Simulation summary

Formula & Symmetry & Case & Theory & Remark & Result \\
\hline
ferroelectric Pca21-phase Hf0.5Zr0.5O2 with uncompensated V_O (1.56% of O sites) & - & stress-free, one quasi-random Hf16Zr16O63 cell & r2SCAN+rVV10 & not checked against measurements & Hill bulk modulus, BH 216 GPa; shear modulus (Voigt–Reuss–Hill average) 114 GPa \\
hexagonal scandium (Sc) & P63/mmc & extrinsic stacking fault (ESF) on (0001) & RPBE on r2SCAN geometries & not checked against measurements & planar fault energy 255 mJ/m² \\
oxygen-transfer redox reaction MoO2Br2(g) + CO(g) → MoOBr2(g) + CO2(g) & - & - & transition-state theory with Eckart tunneling on r2SCAN-D4//ωB97X-D3(BJ) & the same calculation in ωB97M-V missed its lab check on rates; needs a change of spin, so may be far slower & log10 k_HPL (singlet pathway, T = 100 °C, k in cm³/molecule/s) -26.9; log10 k_HPL (singlet pathway, T = 200 °C, k in cm³/molecule/s) -24.1; log10 k_HPL (singlet pathway, T = 300 °C, k in cm³/molecule/s) -22.2; log10 k_HPL (singlet pathway, T = 400 °C, k in cm³/molecule/s) -20.9 \\
InP & F-43m & under a constant hydrostatic tension of 2 GPa, in shear on (111) along [11-2], other stresses relaxed, stress and strain counted from the hydrostatic state & r²SCAN & - & bond distance r_In–P (bond with the largest elongation, shear strain 38.5%) 2.671 angstrom; bond distance r_In–P (bond with the largest elongation, shear strain 42%) 2.681 angstrom; bond distance r_In–P (bond with the largest elongation, shear strain 45.5%) 2.693 angstrom; bond distance r_In–P (bond with the largest elongation, shear strain 49%) 2.702 angstrom \\
gas-phase ion-pair formation e⁻ + SiCpF3 → SiCpF2⁺ (rearranged) + F⁻ + e⁻ & - & - & B2GP-PLYP-D3(BJ)//ωB97X-D3(BJ) & not checked against measurements & Eth (thermochemical, 0 K) 10.20 eV \\
Si(100)-(2×1), with one H on each dimer atom & - & band of the C-H stretch of CH2 bonded to C and N (the higher in wavenumber of 2 such; one mode per cell) at the reacting site after the step Si-H* + Hf(NEtMe)4 → Si-NEtMe* + HfH(NEtMe)3, 1.2 nm² cell & GGA-PBEsol & not checked against measurements; the product may have lower forms & infrared intensity per cell for polarization perpendicular to the surface 4.0 km/mol \\
a 4-atom W cluster on bare MgO(100) & - & unreacted with the surface & HSE06+D3(BJ)//r2SCAN+rVV10 & the same calculation in r2SCAN+rVV10 missed its lab check; the program warned about an electronic state; the flat form isn't level & energy of the heaped or upright form less the flat-lying form 0.70 eV \\
reaction Al(CH3CH(CH2)CH3)3* → Al(CH3CH(CH2)CH3)2* + CH3CH(CH2)CH3* on Al-terminated θ-CuAl2(001) precovered with 1.6 CH3CH(CH2)CH3 per nm² & - & 1.83 nm² cell & harmonic transition-state theory on r2SCAN+rVV10//rev-vdW-DF2 & the same calculation in rev-vdW-DF2 missed its lab check on clean surfaces' barriers; the layer rearranges into a lower form than its reference; an adsorbed state may be short-lived; it may split as it lands; counts from the reactant's rearranged layer; the top may be too high, as its layer is in a higher form than the reactant's; no saddle, as the path falls straight to the products; may be too fast, as any rise to the separated fragments isn't counted & log10 kf(200 °C) in s⁻¹ 9.6; log10 kf(300 °C) in s⁻¹ 10.0; log10 kf(400 °C) in s⁻¹ 10.3 \\
methylated amorphous SiO2 (a model of SiOCH), with 2.8 Si-CH3 and 1.4 OH per nm² & - & reaction C-H* + RuO4 → C-(RuO4·H)* at a full inhibitor layer of octylphosphonic acid (bound by OctPO3H2 + OH* → PC8H18O3* + H2O; 0.7 per nm²), 1.45 nm² cell & r2SCAN+rVV10 & not checked against measurements; one patch of a glass that a learned potential made; the slab may have a lower form & reaction energy before product desorption, relative to the separated reactants -0.99 eV \\
Pca2₁ Hf0.5Zr0.5O2 with 6.25% Be on cation sites, compensated by vacancies on 3.12% of O sites & - & stress-free, one quasi-random Hf15Zr15Be2O62 cell, single domain, axis 1 the long one and 3 along the polarization as counted from fluorite & r2SCAN+rVV10 & not checked against measurements & piezoelectric modulus e33 -0.59 C/m²; piezoelectric modulus e31 -0.83 C/m²; piezoelectric modulus e32 -1.01 C/m²; piezoelectric modulus e15 0.03 C/m²; piezoelectric modulus e24 0.77 C/m² \\
interstitial N at the coincidence interface of Si-terminated CoSi2(111) with N-terminated WC-type TaN(0001) & - & one solute atom per 0.86 nm², matched at 7:12 surface cells, rotated by 10.9°, TaN strained by -2.2% and -2.2% & GGA-PBEsol & the same calculation in r2SCAN missed its lab check; an idealized interface, with no sites tried inside the TaN; a lower structure may exist; the clean interface may be only metastable; the conductor would break within itself first; the fracture surfaces are metastable & Rice-Wang strengthening energy per solute atom (positive = strengthening, negative = embrittling), solute remaining on the TaN surface 1.39 eV \\
CH2CO* → CH2* + CO* on Co(0001) & - & - & harmonic transition-state theory on optB88-vdW//rev-vdW-DF2 & the same calculation in rev-vdW-DF2 missed its lab check on barriers & log10 of the reverse reaction rate per site in s⁻¹ at unit coverages and 300 °C 6.1; log10 of the reactive uptake coefficient per gas-surface collision at T = 300 °C 0.0 \\